DFT results

* gas-phase dissociative ionization e⁻ + Ni(CO)3(py) → Ni(CO)2(py)⁺ + CO + 2 e⁻, py: pyridine: ωB97M-V//ωB97X-D3(BJ) (remark: not checked against measurements; far from the other functionals; the double hybrid and the other functionals disagree) thermochemical onset at 0 K 6.98 eV
* ionizing electron–AlH3(NH3) collision producing AlH3 + NH3⁺ + 2e in the gas phase: ωB97M-V//ωB97X-D3(BJ) (remark: not checked against measurements) thermochemical onset at 0 K 11.23 eV
* gas-phase dissociative ionization e⁻ + WO(OMe) → W(OMe)⁺ + O + 2 e⁻: CCSD(T)//ωB97X-D3(BJ) (remark: not checked against measurements) thermochemical onset at 0 K 14.79 eV
* electron-attachment-induced fragmentation of vapor-phase SeOF4 into SeF4⁻ and neutral O: ωB97M-V//ωB97X-D3(BJ) (remark: not checked against measurements; unsure, as CCSD(T) disagrees) thermochemical onset at 0 K -0.53 eV
* the gas-phase dissociative ionization e⁻ + Cu(OMe)2 → Cu(OMe)⁺ + OCH3 + 2 e⁻: PBE0-D3(BJ)//ωB97X-D3(BJ) (remark: not checked against measurements) thermochemical onset at 0 K 10.82 eV
* gas-phase ion-pair formation e⁻ + BH2(tBu) → BH2⁻ + tBu⁺ + e⁻: r2SCAN-D4//ωB97X-D3(BJ) (remark: not checked against measurements; a ground state's spin is unsure) thermochemical onset at 0 K 9.98 eV
* electron-attachment-induced cleavage of vapor-phase GeCl3(NSi2H6) into neutral GeCl2(NSi2H6) and the atomic chlorine anion: ωB97M-V//ωB97X-D3(BJ) (remark: not checked against measurements) thermochemical onset at 0 K 0.31 eV
* polar dissociation of an isolated Co(CO)2(NO)(N2) molecule to Co(CO)(NO)(N2)⁻ and CO⁺ by electron impact: B2GP-PLYP-D3(BJ)//ωB97X-D3(BJ) (remark: not checked against measurements; the double hybrid and the other functionals disagree) thermochemical onset at 0 K 14.92 eV
* gas-phase dissociative electron attachment e⁻ + GeMe(OH)3 → GeMe(OH)2⁻ + OH: B2GP-PLYP-D3(BJ)//ωB97X-D3(BJ) (remark: not checked against measurements) thermochemical onset at 0 K 2.75 eV
* the gas-phase dissociative ionization e⁻ + GaMe(OSiH3) → GaMe⁺ + SiH3O + 2 e⁻: CCSD(T)//ωB97X-D3(BJ) (remark: not checked against measurements) thermochemical onset at 0 K 11.09 eV
* the gas-phase dissociative ionization e⁻ + AsO2F → AsO2 + F⁺ + 2 e⁻: CCSD(T)//ωB97X-D3(BJ) (remark: not checked against measurements) thermochemical onset at 0 K 21.28 eV
* H⁻ formation from gaseous AsH2(SiH3) by electron-induced ion-pair dissociation, leaving a rearranged AsH(SiH3)⁺ fragment: ωB97M-V//ωB97X-D3(BJ) (remark: not checked against measurements) thermochemical onset at 0 K 10.35 eV